DFT results

ωB97M-V//PBE0-D3(BJ) gives the gas-phase reaction Zr(OtBu)4 + H2S → Zr(OtBu)3(SH) + tBuOH (remark: not checked against measurements) a Gibbs free energy of reaction at 500 K and 1 bar of 30 kJ/mol and a Gibbs free energy of reaction at 700 K and 1 bar of 24 kJ/mol.
r2SCAN with semicore states predicts that a Ga atom (bonded to 5 O at 1.87 to 2.14 Å) in amorphous Ga-Zn mixed oxide with a molar Ga-to-Zn ratio of 5:1 (defect-free, quenched sample 7) (remark: such values missed their lab check; a learned potential made the glass) has a NQCC C_Q for Ga-71 of -10.8 MHz.
rev-vdW-DF2 predicts that SiH2I2(ads) → SiH2I(ads) + I(ads) on Mo3Si(110) (Si termination, Cl precoverage 8.9 nm⁻²) (1.35 nm² cell) (remark: not checked against measurements; it may split as it lands; the layer rearranges into a higher form than its reference, and a lower one may exist) has a reaction energy at infinite separation of the adsorbed species of 1.44 eV.
r2SCAN ΔSCF predicts that an O atom (neighbours Ga at 1.83 Å (which has 4 O), Zn at 1.94 Å (4 O), In at 2.11 Å (5 O); 3.02 Å from the defect) at an O vacancy (charge +2; the missing O was bonded to 1 In, 2 Ga and 1 Zn; nearest metals Ga at 2.1 Å, Ga at 2.3 Å, In at 2.7 Å, Ga at 3.0 Å and Zn at 3.0 Å) in amorphous In-Ga-Zn oxide (In:Ga:Zn = 2:1:1) (remark: not checked against measurements; a learned potential made the glass; includes a lasting rearrangement of the glass; without the cell's charged background, about 0.2 eV higher per unit of positive charge) has an O 1s XPS binding energy shift vs. the mean over O atoms in the defect-free film of 0.36 eV.
RPBE on rescaled r2SCAN geometries gives a free-standing 1.13 nm thick (110) film of MoSi2 (I4/mmm) (5 atomic layers, with 5.6 Cl atoms/nm² adsorbed in an ordered layer on the top face, 300 K, current along [1-1-1]) (remark: not checked against measurements) a ballistic Landauer conductance per width of 5.67 G₀/nm, a ballistic conductance per unit cross-sectional area of 0.385 ×10¹⁵ S/m², a ballistic G/A as a fraction of the bulk value of 2.65, a bulk-normalized conductivity (CRTA, same τ as bulk) of 1.61 and a ballistic conductance ratio G/G_clean (same crystallographic direction) of 1.18.
HISS predicts that C at the O position in rutile tin dioxide (net spin 0 μB at charge +4 and 1 μB at charge +3, in a metastable form at charge +4 and +3) (remark: it has rearranged away from the named sites; one charge is never the lowest (negative U); the same atoms are lower as another defect; an unsure charge correction) has a total mass-weighted distortion ΔQ (+4/+3) of 2.99 amu^½ Å and a maximum ionic displacement between the +4 and +3 charge states of 0.21 Å.
r2SCAN + Kubo-Greenwood on PBEsol geometries predicts that disorder due to antisite defects in Nb3Al (triniobium aluminide) (Pm-3n, #223) (long-range order parameter 0.00, where 1 is ordered and 0 random, atoms at rest, averaged over directions) (remark: not checked against measurements) has a residual resistivity ρ_0 of 116 μΩ cm.
ωB97X-D3(BJ) predicts that the gas-phase abstraction Cu(Me-amd) + CH3 → Cu(CH3NC(CH3)NCH2) + CH4 (Me-amd: N,N'-dimethylacetamidinate) has a ΔS_rxn at 298 K and 1 bar of -18.9 J/(mol K) and a zero-point energy correction to the reaction enthalpy of 8.1 kJ/mol.
transition-state theory with Eckart tunneling on r2SCAN-D4//ωB97X-D3(BJ) gives the addition reaction MoO2Cl2 + HCOOH → MoO(HCOO)(OH)Cl2 in the gas phase (remark: not checked against measurements; may be far slower at low pressure) a common logarithm of the high-pressure limiting rate coefficient in cm³ molecule⁻¹ s⁻¹ at 100 °C of -15.2, a common logarithm of the high-pressure limiting rate coefficient in cm³ molecule⁻¹ s⁻¹ at 200 °C of -15.2, a common logarithm of the high-pressure limiting rate coefficient in cm³ molecule⁻¹ s⁻¹ at 300 °C of -15.1 and a common logarithm of the high-pressure limiting rate coefficient in cm³ molecule⁻¹ s⁻¹ at 400 °C of -15.0.
optB88-vdW//rev-vdW-DF2 predicts that the reaction AlCpCl* → Al(Cp)* + Cl* on Al/Cu-terminated θ-CuAl2(101) (remark: this method puts whole depositions too far uphill) has a reaction energy at infinite separation of the adsorbed species of 0.04 eV.
r2SCAN-D4/SMD//B3LYP-D4 predicts that H3PO4 attack on cluster-modeled low-k organosilicate (Si(CH3)(OH)2-OSiH3) in water with Si-O bond rupture (6 further explicit waters, etchant at 1 mol/L, associative path) (remark: this method missed its lab check; a structure keeps a stray imaginary mode) has a ΔG_IM relative to the sum of the isolated reactants (adduct intermediate, T = 25 °C) of 66.9 kJ/mol.
rev-vdW-DF2 predicts that an ordered monolayer of the phosphonic acid C12H27O3P (R-PO(OH)2 → RPO3H* + H*, R = dodecyl, H* on a surface anion) on adsorbate-free GaN(10-10) (2.43 molecules per nm², 2 per cell) (remark: this kind of calculation missed its lab check; such changes were mostly too negative; protons moved, so the layer isn't quite the equation's product) has a work function shift relative to the uncoated surface, from the vacuum potential step in the absence of band bending of 0.60 eV.
optB88-vdW//rev-vdW-DF2 predicts that cyclo[C(O)CCCHCHCH](ads) → CCCHCHCHCO(ads) on Ir(100) (remark: the same calculation in rev-vdW-DF2 missed its lab check) has a forward activation barrier from the adsorbed reactant of 0.74 eV.
rev-vdW-DF2 gives an ordered monolayer of the thiol C11H22S (R-SH → RS* + ½ H2, R = undec-10-enyl) on clean Ni(111) (5.5 molecules per nm², 2 per cell) (remark: not checked against measurements) a per-molecule reaction energy ΔE_r (from the uncoated surface and gaseous reactant, ΔE_r < 0 favorable) of -2.50 eV, a monolayer formation energy per unit area from the uncoated surface and the gas (negative if favourable) of -13.7 eV/nm² and a work function of the surface without the monolayer of 5.37 eV.
ωB97M-V/C-PCM//B3LYP-D4 gives the aqueous cleavage of the Si-O bond of Si(CH3)(OH)2-OSiH3 (a cluster model of a low-k organosilicate) by F⁻ (2 further explicit waters, etchant at 1 mol/L, associative path) (remark: this method missed its lab check) a free energy of the pre-reaction complex with respect to the isolated reactants at 25 °C of 2.3 kJ/mol, a Gibbs free energy of the first transition state (Si-F bond formation) relative to the separated reactants at 25 °C of 38.6 kJ/mol, a ΔG_IM relative to the sum of the isolated reactants (adduct intermediate, T = 25 °C) of 22.6 kJ/mol, a Gibbs free energy change ΔG on going from the separated reactants to the second TS (Si–O scission) at 25 °C of 47.8 kJ/mol and a product-complex free energy at 25 °C, referenced to the free reactants of 13.8 kJ/mol.
PBEsol on HSE06 geometries predicts that a complex of Al at the Ga position and Li at the Ga position in beta-gallium oxide (charge -1, spin 1/2, on the Ga site with 4 O at a mean 1.84 Å and the Ga site with 6 O at a mean 2.00 Å, about C1 symmetry) has a total spin population on the Al atoms of 0.00 electrons, a total spin population on the Ga atoms of -0.01 electrons, a total spin population on the Li atoms of 0.00 electrons and a total spin population on the O atoms of 1.02 electrons.
BEEF-vdW on rev-vdW-DF2 geometries predicts that an ordered monolayer of the thiol C12H26S (R-SH → RS* + ½ H2, R = dodecyl) on adsorbate-free RuAl(110) (remark: not checked against measurements; r2SCAN+rVV10's magnetism here may be an artefact; a small difference, which magnifies errors) has a ΔE_rxn per additional molecule for a coverage change from 3.19 to 3.99 nm⁻² (exothermic if negative) of -3.2 eV and a ΔE_rxn per additional molecule for a coverage change from 3.99 to 5.32 nm⁻² (exothermic if negative) of -1.2 eV.
DD-r2SCAN predicts that a complex of Sr at the Hf position and Li in an interstitial position in m-hafnium oxide (net spin 1 μB at charge 0 and 0 μB at charge -1, in a metastable form at charge -1) (remark: one charge is never the lowest (negative U); such barriers missed their lab check, and real ones can be far lower) has a height of the crossing point above the initial-state minimum in the configuration coordinate diagram, electron capture at q = 0 of 1.69 eV.
r2SCAN+rVV10 gives a 6-atom Sn cluster on bare C54-TiSi2(001) (lowest form found, unreacted with the surface) (remark: this method missed its lab check; rests on an intact structure that is metastable against reacting with the surface; the thin slab distorts; the surface is metastable, as it has a lower form) a dissociation energy for loss of one atom as an isolated adatom of -0.01 eV and an E_3 + E_3 − E_N (adsorbed clusters, N the total number of atoms) of 0.22 eV.
r2SCAN meta-GGA predicts that Sn at the Mg position in MgO (magnesium oxide) (net spin 1 μB at charge +1 and 0 μB at charge 0) (remark: one charge is never the lowest (negative U); such values missed their lab check) has an emission bandwidth at 0 K for hole capture by a center of charge 0 of 0.73 eV.
r2SCAN meta-GGA gives GaAlAs2 (P-4m2) with Mg on 12.5% of the Ga sites (1.4×10²¹ cm⁻³) (ordered alloy, periodic array of neutral dopants, at the undoped r2SCAN lattice, no spin-orbit coupling) (remark: not checked against measurements) a shift of the lowest split CBM level upon doping of 0.058 eV, a spectral weight of the lowest CBM-derived level of 49 %, a conduction band edge shift ΔE_c on doping (second-lowest split level) of 0.446 eV and a spectral weight of the second-lowest level of the split conduction band edge of 37 %.
B3LYP-D4/C-PCM gives the first transition state in the aqueous cleavage of the Ge-O bond of Ge(GeH3)(OH)2-OGeH3 (a cluster model of germanium's native oxide) by HCl (3 further explicit waters, etchant at 1 mol/L, its parts already together, associative path; at this point: Ge-Cl forms and H transfer) an internuclear distance of the scissile Ge–O bond to the leaving group of 1.854 Å, a magnitude of the unstable-mode frequency of 380 cm⁻¹, a d(Ge–Cl) of the forming bond of 2.932 Å and a ∠(incoming group···central atom–leaving group) of 171 deg.
ωB97X-D3(BJ) predicts that gaseous RhH(CH2CHCH2)(SH)(CO)2 (remark: a species has a lower, rearranged form) has a μ_tot of 3.87 D.
PBEsol ΔSCF on r2SCAN+rVV10 geometries gives a C atom (in C16H41HfN4, which has no bond to the surface; bonded to 2 H, N and C; C-N 1.50 Å, C-C 1.52 Å; one of 3 alike) of reacted Hf(NEt2)4 (turned into C16H41HfN4 (with H from the slab, with no bond to the surface)) on Ru(0001), with a full layer of H in fcc hollows (coverage 0.63 per nm²) (remark: not checked against measurements; other products may be lower; the hole is probably overscreened in this small cell) a core-level C 1s binding-energy shift (relative to C bonded to 2 H, N and C in gaseous Hf(NEt2)4, a mean over 8 such atoms, after adding the adsorbate-free surface's work function) of 1.15 eV.